Simulation summary

## GeO2 in Pa-3, (110) surface
r2SCAN meta-GGA results
specific surface energy: 1.06 J/m2

## (110)-oriented KNaMn4As2Te2 surface in #38
r2SCAN+rVV10 results
specific surface energy: 0.83 J/m2

## (023)-oriented Ta3CoB3 surface in #63
r2SCAN meta-GGA results
specific surface energy: 3.66 J/m2

## Ca2MnAl3 in R-3m, (02-21) surface
r2SCAN meta-GGA results
specific surface energy: 1.08 J/m2

## (0001)-oriented Ba5Tc6O18 surface in #187
r2SCAN meta-GGA results
specific surface energy: 1.43 J/m2

## HfTi2Co4Sn2Sb in Imm2, (132) surface
GGA-PBEsol results
specific surface energy: 1.88 J/m2

## Zn3GaN3 in P2/m, (001) surface
r2SCAN meta-GGA results
specific surface energy: 0.53 J/m2

## (201)-oriented Cs2Sn2Se3 surface in #198
r2SCAN+rVV10 results
remark: perhaps lowered by a distortion
specific surface energy: 0.22 J/m2